With transition-state theory on optB88-vdW//r²SCAN+rVV10 (no better than guessing on published processes), we obtain for the initial uptake of bis(ethylcyclopentadienyl)ruthenium after the inhibitor hexanethiol (100 Pa; a layer with a one-molecule gap in each cell wherever it stays) on TiN(100) (bare) vs. a-Si₃N₄ (NH₂: 4.3 nm⁻², NH: 4.3 nm⁻²) (precursor pressure of 10 Pa) (remark: r2SCAN+rVV10 missed its lab check on sticking probabilities; first steps on ideal surfaces, not a film's selectivity; one patch of a glass that a learned potential made; the slab has a lower form; this approach missed its lab check on selectivity; uptake on Si3N4 is rough; uptake on TiN(100) may be too low) a lg of the uptake rate on TiN(100) relative to that on Si₃N₄, at 150 °C of -12.9 and a lg of the uptake rate on TiN(100) relative to that on Si₃N₄, at 250 °C of -10.3.